First-principles data

## Cs2P3 (#69), start: r²SCAN
derived from G0W0 from r²SCAN results
theoretical G0W0 bandgap mismatch relative to a target of 2.3 eV: 0.25 eV

## K2MgCdP2 (#72), start: r²SCAN
derived from G0W0 from r²SCAN results
theoretical G0W0 bandgap mismatch relative to a target of 2.3 eV: 0.11 eV